Relaxed structures from a DFT study of Ge on Si's site near the interface of SiO2 on Si0.75Ge0.25(001) strained to Si

They can include metastable forms and reference structures, such as a clean host or a free molecule. Learned potentials proposed many of the starting structures, and made any amorphous part.

A periodic cell (Ge21H6O69Si112), relaxed in r2SCAN:
208
Lattice="10.8886 0 0 0 10.8886 0 0.5327 0.1803 30.2467" pbc="T T T"
O 2.809 8.192 0.147
O 8.328 2.705 0.252
Si 4.405 4.12 0.639
Si 1.649 7.097 0.586
Si 3.925 9.319 0.625
Si 1.263 1.298 0.714
Si 9.137 9.105 0.746
Si 7.245 1.566 0.764
Si 9.439 3.779 0.839
Si 7.451 7.376 0.758
Si 2.813 5.419 1.844
Si 5.579 8.207 1.936
Si 2.812 0.039 1.961
Si 8.321 5.525 1.968
Si 0.096 8.204 1.96
Si 5.684 2.773 2.055
Si 8.292 10.851 2.095
Si 0.047 2.623 2.192
Si 4.213 1.402 3.314
Si 1.509 4.079 3.324
Si 4.208 6.778 3.256
Si 1.473 9.55 3.341
Si 7.006 4.149 3.399
Si 9.707 6.806 3.371
Si 6.855 9.55 3.405
Si 9.617 1.277 3.52
Si 2.886 2.762 4.707
Ge 5.542 5.45 4.741
Si 2.88 8.174 4.653
Si 8.307 8.188 4.704
Si 8.32 2.757 4.782
Ge 0.15 5.419 4.762
Ge 0.133 10.821 4.839
Ge 5.513 10.915 4.782
Ge 1.534 1.394 6.146
Ge 1.551 6.836 6.132
Ge 6.962 6.838 6.139
Si 4.169 9.502 6.138
Ge 6.94 1.408 6.173
Si 4.205 4.077 6.154
Si 9.678 4.06 6.178
Si 9.622 9.474 6.188
Si 5.564 2.758 7.549
Si 2.888 5.447 7.539
Si 8.321 5.43 7.52
Si 0.133 8.155 7.532
Si 5.569 8.197 7.519
Si 2.861 10.877 7.53
Si 8.309 10.886 7.542
Si 0.146 2.727 7.553
Si 4.203 1.383 8.873
Si 9.662 1.368 8.91
Si 1.535 4.067 8.894
Si 6.973 4.079 8.9
Si 4.237 6.83 8.898
Si 9.671 6.79 8.882
Si 1.499 9.515 8.887
Si 6.939 9.534 8.895
Si 8.323 8.165 10.224
Si 2.905 2.742 10.278
Si 8.327 2.739 10.291
Ge 5.6 5.44 10.287
Ge 11.027 5.402 10.271
Si 2.89 8.203 10.261
Ge 5.547 10.912 10.268
Ge 11.02 10.865 10.296
Ge 1.564 6.79 11.649
Si 9.629 9.476 11.649
Ge 1.562 1.367 11.689
Ge 6.919 1.409 11.704
Si 4.249 4.074 11.696
Si 9.687 4.052 11.704
Ge 7.006 6.828 11.697
Si 4.194 9.568 11.685
Si 11.016 8.118 12.979
Si 5.585 8.232 12.996
Si 8.242 10.812 12.997
Si 11.069 2.712 13.061
Si 2.941 5.438 13.07
Si 8.372 5.427 13.091
Si 2.896 10.906 13.146
Si 5.572 2.786 13.159
Si 9.623 1.282 14.256
Si 1.466 9.432 14.34
Si 1.605 4.049 14.414
Si 9.75 6.788 14.435
Si 4.283 6.904 14.379
Si 6.912 9.495 14.445
Si 7.003 4.144 14.504
Si 4.234 1.42 14.566
Si 10.925 10.755 15.595
Si 8.405 2.664 15.706
Si 8.409 8.195 15.729
Ge 11.154 5.422 15.813
Ge 5.776 5.751 15.835
Si 2.849 8.171 15.754
Ge 5.623 10.912 15.916
Si 3.074 2.97 15.96
O 1.08 0.94 16.264
Si 10.111 3.643 16.973
Si 4.251 4.6 17.11
Si 3.931 9.722 17.128
Si 9.46 9.744 17.108
Si 7.346 1.161 17.152
Si 1.857 6.573 17.163
Si 0.835 2.026 17.442
Ge 7.21 7.02 17.42
O 2.351 2.625 17.454
H 2.931 10.69 17.646
O 8.424 10.912 17.647
O 3.065 5.594 17.684
O 6.588 8.555 18.198
H 9.673 4.027 18.325
O 5.097 3.997 18.364
O 10.004 8.917 18.417
O 6.812 1.97 18.467
O 1.137 7.198 18.483
O 0.337 1.208 18.745
Si 5.179 8.904 18.889
Si 6.353 3.365 19.154
O 7.615 4.398 19.236
Si 10.665 7.663 19.216
O 9.654 6.38 19.291
Si 8.082 5.949 19.446
O 4.686 7.663 19.84
Si 10.936 1.283 20.336
O 5.843 3.059 20.634
O 9.349 1.269 20.688
O 11.055 8.184 20.692
O 0.704 2.661 20.83
Ge 5.451 10.397 20.778
O 7.724 6.333 20.987
O 0.694 10.826 20.978
O 4.387 0.869 21.095
O 3.262 3.192 21.239
O 7.006 0.134 21.302
Si 4.642 2.407 21.498
Si 4.511 7.691 21.474
Si 10.893 9.504 21.618
Si 8.524 0.322 21.735
O 1.468 5.037 21.68
Si 1.754 3.427 21.779
O 2.976 7.291 21.775
O 9.303 9.784 21.789
O 4.908 9.174 21.982
O 5.463 6.596 22.183
Si 6.978 6.101 22.42
Si 2.24 6.118 22.602
O 6.998 4.542 22.876
O 5.14 2.591 23.031
O 0.704 9.239 23.041
O 8.595 0.995 23.202
O 1.501 2.821 23.254
O 3.377 5.274 23.384
O 7.64 6.981 23.608
O 1.262 6.756 23.708
Si 6.172 3.53 23.85
H 1.959 3.198 24.012
Si 0.588 8.133 24.209
O 9.937 7.821 24.492
Si 8.034 1.215 24.691
O 7.143 2.57 24.712
O 5.331 4.446 24.89
Si 3.878 5.141 24.901
Si 8.523 7.238 24.941
O 7.158 10.799 25.14
O 1.284 8.678 25.543
O 2.751 4.174 25.562
O 3.973 6.595 25.586
O 9.304 1.451 25.673
O 8.71 5.827 25.732
O 7.879 8.353 25.931
O 5.376 8.859 25.967
H 2.806 10.626 26.096
Si 6.832 9.57 26.152
O 0.73 2.682 26.384
Si 4.488 7.686 26.668
Si 2.107 9.477 26.68
Si 10.112 2.236 26.828
Si 2.004 3.559 26.852
O 9.317 3.613 27.181
Si 8.936 5.193 27.205
O 3.194 8.425 27.305
O 3.07 2.615 27.615
O 6.899 10.207 27.648
O 5.229 4.175 27.653
O 1.591 4.795 27.798
O 5.356 6.857 27.771
O 1.077 10.011 27.809
O 10.141 6.027 27.932
O 5.349 1.47 27.973
O 7.559 5.368 28.028
O 10.27 1.191 28.066
Si 4.534 2.834 28.262
Si 5.981 5.463 28.32
Si 6.132 0.255 28.72
Si 0.552 5.539 28.78
Si 10.972 10.807 28.8
O 9.887 9.762 29.414
O 1.358 6.742 29.504
O 5.082 10.214 29.534
H 7.708 7.315 29.569
O 7.202 0.951 29.706
O 4.413 3.124 29.853
O 10.909 4.459 29.85
O 5.752 5.377 29.932
H 2.341 2.424 29.987
O 0.882 0.416 30.111

A periodic cell (Ge21H6O69Si112), relaxed in HSE06:
208
Lattice="10.8886 0 0 0 10.8886 0 0.5327 0.1803 30.2467" pbc="T T T"
O 2.829 8.194 0.177
O 8.332 2.714 0.276
Si 4.417 4.129 0.648
Si 1.672 7.1 0.613
Si 3.949 9.316 0.648
Si 1.295 1.271 0.732
Si 7.256 1.566 0.773
Si 7.471 7.378 0.787
Si 9.159 9.107 0.766
Si 9.45 3.78 0.856
Si 2.83 5.423 1.864
Si 2.834 0.029 1.989
Si 8.332 5.523 1.989
Si 0.108 8.2 1.979
Si 5.595 8.202 1.957
Si 5.688 2.77 2.059
Si 8.299 10.852 2.104
Si 0.062 2.609 2.187
Si 4.223 1.403 3.33
Si 1.517 4.071 3.324
Si 4.217 6.779 3.272
Si 7.007 4.146 3.405
Si 9.713 6.806 3.386
Si 1.481 9.545 3.356
Si 6.864 9.551 3.415
Si 9.623 1.279 3.523
Si 2.887 2.759 4.713
Ge 5.543 5.444 4.749
Si 2.882 8.17 4.662
Si 8.308 8.187 4.712
Si 8.321 2.754 4.782
Ge 0.153 5.408 4.764
Ge 0.132 10.818 4.844
Ge 5.517 10.911 4.791
Ge 1.548 6.83 6.134
Ge 6.956 6.838 6.146
Si 4.164 9.499 6.143
Ge 1.529 1.393 6.15
Ge 6.941 1.407 6.177
Si 4.2 4.075 6.159
Si 9.672 4.056 6.179
Si 9.617 9.474 6.192
Si 5.557 2.755 7.547
Si 2.88 5.441 7.541
Si 8.314 5.425 7.517
Si 11.011 8.15 7.528
Si 5.552 8.191 7.525
Si 2.854 10.869 7.529
Si 8.301 10.882 7.544
Si 0.134 2.722 7.555
Si 4.193 1.378 8.864
Si 9.645 1.367 8.91
Si 1.522 4.064 8.888
Si 6.959 4.079 8.892
Si 4.212 6.828 8.904
Si 9.659 6.787 8.874
Si 1.485 9.509 8.88
Si 6.925 9.53 8.888
Si 8.303 8.157 10.209
Si 2.889 2.734 10.26
Si 8.306 2.74 10.283
Ge 5.581 5.434 10.28
Ge 11.011 5.399 10.261
Si 2.855 8.195 10.265
Ge 5.532 10.905 10.26
Ge 11.002 10.855 10.285
Si 9.603 9.466 11.633
Ge 1.541 1.365 11.669
Ge 6.897 1.409 11.695
Si 4.225 4.062 11.68
Si 9.661 4.058 11.69
Ge 1.52 6.787 11.666
Ge 6.983 6.827 11.686
Si 4.168 9.563 11.669
Si 11.042 2.714 13.03
Si 10.942 8.102 12.996
Si 5.555 8.23 12.98
Si 8.232 10.812 12.974
Si 5.536 2.774 13.146
Si 2.919 5.425 13.054
Si 8.341 5.424 13.079
Si 2.865 10.896 13.122
Si 9.616 1.282 14.23
Si 1.428 9.426 14.305
Si 1.558 4.05 14.385
Si 4.269 6.883 14.356
Si 6.878 9.518 14.408
Si 4.183 1.412 14.546
Si 6.979 4.124 14.475
Si 9.646 6.798 14.478
Si 10.898 10.743 15.566
Si 8.376 2.643 15.668
Si 2.813 8.153 15.692
Ge 11.097 5.41 15.784
Ge 5.771 5.725 15.813
Si 8.256 8.202 15.783
Si 3.015 2.963 15.926
Ge 5.583 10.91 15.884
O 1.06 0.863 16.314
Si 10.074 3.618 16.937
Si 7.306 1.158 17.123
Si 4.206 4.589 17.055
Si 1.817 6.565 17.105
Si 3.973 9.602 17.087
Si 9.409 9.742 17.056
Si 0.798 2.008 17.427
O 2.305 2.619 17.42
Ge 6.938 7.144 17.48
O 3.031 5.596 17.623
O 8.381 10.905 17.61
H 3.046 10.526 17.796
O 5.033 3.972 18.312
H 9.635 3.999 18.29
O 6.809 2.007 18.425
O 1.1 7.198 18.419
O 9.995 8.946 18.363
Si 5.357 8.539 18.595
O 11.177 1.258 18.764
Si 6.326 3.402 19.084
O 7.556 4.464 19.138
Si 10.628 7.67 19.141
O 9.589 6.416 19.182
Si 8.015 6.014 19.375
O 6.045 9.813 19.399
O 4.747 7.558 19.765
Si 10.921 1.278 20.353
O 5.84 3.117 20.58
O 11.025 8.165 20.626
O 9.342 1.257 20.755
O 0.692 2.633 20.889
O 0.682 10.801 20.944
O 4.484 0.873 20.97
O 7.749 6.315 20.961
Ge 5.606 10.448 20.959
O 3.256 3.128 21.219
Si 4.673 2.415 21.438
Si 4.541 7.647 21.372
Si 10.898 9.467 21.572
O 7.032 0.199 21.674
O 1.498 4.995 21.72
O 3.02 7.23 21.7
Si 1.771 3.386 21.808
O 9.313 9.75 21.789
Si 8.613 0.319 21.867
O 4.857 9.165 21.859
O 5.522 6.654 22.175
Si 7.02 6.105 22.399
Si 2.298 6.095 22.59
O 6.987 4.55 22.863
O 5.176 2.558 22.969
O 0.727 9.197 22.981
O 8.837 0.94 23.335
O 1.563 2.78 23.286
O 3.445 5.268 23.371
O 7.71 6.955 23.594
O 1.351 6.767 23.7
Si 6.191 3.497 23.812
H 1.987 3.194 24.042
Si 0.638 8.128 24.181
O 10.001 7.784 24.494
O 7.195 2.538 24.629
Si 8.102 1.205 24.74
O 5.33 4.35 24.886
Si 3.916 5.117 24.896
Si 8.574 7.231 24.936
O 7.191 10.803 25.152
O 1.328 8.729 25.49
O 2.744 4.208 25.561
O 4.06 6.567 25.574
O 9.287 1.466 25.804
O 8.744 5.837 25.758
O 7.925 8.366 25.9
O 5.42 8.844 25.97
H 2.849 10.644 26.128
Si 6.868 9.567 26.157
O 0.748 2.703 26.411
Si 4.525 7.671 26.661
Si 2.135 9.482 26.666
Si 10.145 2.26 26.905
Si 2.023 3.583 26.862
O 9.359 3.642 27.244
Si 8.969 5.219 27.237
O 3.212 8.404 27.263
O 3.108 2.646 27.601
O 5.289 4.17 27.668
O 6.908 10.206 27.652
O 1.608 4.803 27.821
O 5.371 6.853 27.785
O 1.089 9.991 27.793
O 5.356 1.468 28.003
O 7.59 5.401 28.05
O 10.173 6.056 27.956
O 10.347 1.214 28.131
Si 4.561 2.846 28.271
Si 6.011 5.47 28.34
Si 6.151 0.252 28.735
Si 0.574 5.551 28.805
Si 11.021 10.79 28.82
O 9.923 9.762 29.435
O 1.39 6.739 29.532
H 7.727 7.318 29.6
O 5.114 10.211 29.563
O 7.224 0.954 29.71
O 4.408 3.154 29.854
O 10.915 4.479 29.872
O 5.773 5.381 29.946
H 2.38 2.388 30.001
O 0.96 0.357 30.124

A periodic cell (Ge21H6O69Si112, charge -1, net moment 1 μB), relaxed in HSE06:
208
Lattice="10.8886 0 0 0 10.8886 0 0.5327 0.1803 30.2467" pbc="T T T"
O 2.837 8.203 0.168
O 8.341 2.721 0.272
Si 1.682 7.112 0.627
Si 1.31 1.282 0.747
Si 4.426 4.136 0.665
Si 3.955 9.321 0.662
Si 7.267 1.577 0.788
Si 7.485 7.388 0.808
Si 9.168 9.114 0.781
Si 9.454 3.784 0.871
Si 2.839 5.431 1.873
Si 2.843 0.032 2.001
Si 8.343 5.527 2.003
Si 0.115 8.208 1.992
Si 5.6 8.211 1.967
Si 5.698 2.778 2.073
Si 8.307 10.857 2.115
Si 0.067 2.612 2.196
Si 4.229 1.413 3.338
Si 1.527 4.073 3.329
Si 4.222 6.791 3.281
Si 7.018 4.154 3.419
Si 9.72 6.815 3.397
Si 1.49 9.55 3.369
Si 6.873 9.555 3.424
Si 9.625 1.288 3.536
Si 2.894 2.766 4.714
Si 2.889 8.175 4.666
Si 8.315 8.193 4.709
Si 8.325 2.763 4.787
Ge 0.156 5.406 4.769
Ge 5.545 5.45 4.756
Ge 5.519 10.912 4.797
Ge 0.134 10.822 4.852
Ge 1.555 6.834 6.139
Si 4.166 9.499 6.15
Ge 1.538 1.402 6.157
Ge 6.946 1.414 6.183
Si 4.201 4.078 6.164
Si 9.674 4.056 6.188
Ge 6.965 6.848 6.153
Si 9.617 9.474 6.196
Si 5.552 2.757 7.547
Si 2.881 5.436 7.542
Si 8.316 5.422 7.518
Si 11.007 8.149 7.525
Si 5.549 8.194 7.526
Si 2.856 10.865 7.53
Si 8.302 10.877 7.542
Si 11.02 2.723 7.556
Si 4.19 1.379 8.863
Si 9.64 1.369 8.905
Si 1.525 4.06 8.887
Si 6.962 4.075 8.888
Si 4.209 6.831 8.901
Si 9.655 6.79 8.872
Si 1.487 9.504 8.874
Si 6.928 9.527 8.887
Si 8.301 8.155 10.204
Si 2.886 2.73 10.256
Si 8.303 2.738 10.275
Ge 5.574 5.426 10.271
Ge 11.005 5.394 10.254
Si 2.852 8.194 10.257
Ge 10.993 10.845 10.275
Ge 5.527 10.899 10.254
Si 9.597 9.459 11.632
Ge 1.534 1.359 11.661
Ge 6.897 1.406 11.692
Si 4.22 4.055 11.676
Si 9.655 4.053 11.684
Ge 1.518 6.784 11.661
Ge 6.978 6.824 11.679
Si 4.16 9.559 11.664
Si 11.032 2.707 13.019
Si 2.913 5.414 13.046
Si 10.934 8.097 12.989
Si 5.544 8.224 12.97
Si 8.228 10.802 12.967
Si 5.526 2.767 13.138
Si 8.333 5.415 13.069
Si 2.857 10.887 13.113
Si 9.61 1.274 14.224
Si 4.26 6.876 14.347
Si 1.422 9.419 14.298
Si 1.551 4.04 14.374
Si 6.869 9.51 14.399
Si 4.174 1.406 14.536
Si 6.973 4.114 14.465
Si 9.637 6.792 14.467
Si 10.888 10.733 15.559
Si 8.368 2.634 15.66
Si 2.805 8.145 15.686
Ge 11.088 5.403 15.772
Ge 5.762 5.714 15.802
Si 8.247 8.194 15.772
Si 3.006 2.956 15.913
Ge 5.574 10.902 15.876
O 1.048 0.84 16.33
Si 10.066 3.612 16.928
Si 4.197 4.582 17.044
Si 9.398 9.732 17.045
Si 7.298 1.149 17.116
Si 1.809 6.554 17.094
Si 3.968 9.592 17.082
Si 0.79 2.005 17.421
O 2.299 2.611 17.413
Ge 6.928 7.134 17.47
O 3.023 5.587 17.621
O 8.372 10.896 17.609
H 3.045 10.508 17.806
O 5.023 3.964 18.307
H 9.63 3.988 18.285
O 6.803 1.998 18.424
O 1.091 7.187 18.415
O 9.986 8.94 18.359
Si 5.354 8.529 18.588
O 11.177 1.275 18.775
Si 6.317 3.396 19.074
O 7.547 4.458 19.139
Si 10.62 7.663 19.13
O 9.581 6.41 19.185
Si 8.003 6.011 19.366
O 6.047 9.8 19.4
O 4.746 7.553 19.769
Si 10.914 1.278 20.358
O 5.831 3.116 20.574
O 11.021 8.16 20.617
O 9.335 1.249 20.759
O 0.679 2.624 20.923
O 0.675 10.796 20.942
O 4.485 0.867 20.967
O 7.741 6.311 20.959
Ge 5.605 10.44 20.954
O 3.248 3.114 21.226
Si 4.671 2.409 21.434
Si 4.54 7.645 21.373
Si 10.895 9.458 21.564
O 7.028 0.185 21.685
O 1.499 4.989 21.731
O 3.018 7.225 21.705
Si 1.768 3.38 21.825
O 9.31 9.74 21.792
Si 8.61 0.309 21.87
O 4.849 9.163 21.861
O 5.52 6.658 22.184
Si 7.019 6.104 22.397
Si 2.299 6.092 22.596
O 6.982 4.549 22.862
O 5.179 2.552 22.965
O 0.73 9.19 22.972
O 8.841 0.93 23.337
O 1.573 2.784 23.309
O 3.447 5.267 23.378
O 7.714 6.95 23.595
O 1.35 6.764 23.705
Si 6.191 3.493 23.809
H 1.987 3.211 24.063
Si 0.639 8.13 24.18
O 10 7.79 24.491
O 7.2 2.536 24.622
Si 8.11 1.205 24.744
O 5.329 4.34 24.886
Si 3.921 5.118 24.903
Si 8.576 7.232 24.938
O 7.199 10.806 25.161
O 1.331 8.738 25.483
O 2.744 4.221 25.57
O 4.079 6.571 25.57
O 9.298 1.478 25.798
O 8.754 5.841 25.76
O 7.926 8.369 25.899
O 5.424 8.851 25.981
H 2.859 10.64 26.127
Si 6.873 9.572 26.171
O 0.756 2.713 26.42
Si 4.531 7.673 26.668
Si 2.137 9.484 26.667
Si 10.153 2.266 26.911
Si 2.032 3.591 26.878
O 9.362 3.647 27.242
Si 8.98 5.226 27.243
O 3.21 8.398 27.257
O 3.123 2.653 27.602
O 5.302 4.175 27.67
O 6.917 10.213 27.661
O 1.619 4.809 27.837
O 5.376 6.855 27.789
O 1.088 9.996 27.785
O 5.367 1.472 28.007
O 7.598 5.412 28.047
O 10.189 6.06 27.951
O 10.351 1.215 28.128
Si 4.575 2.852 28.281
Si 6.021 5.474 28.351
Si 6.159 0.259 28.751
Si 0.582 5.559 28.822
Si 11.032 10.796 28.827
O 9.938 9.771 29.444
O 1.398 6.749 29.54
H 7.738 7.323 29.621
O 5.12 10.216 29.568
O 7.232 0.965 29.717
O 4.422 3.163 29.858
O 10.911 4.486 29.875
H 2.396 2.408 30.022
O 5.784 5.384 29.952
O 0.99 0.375 30.109
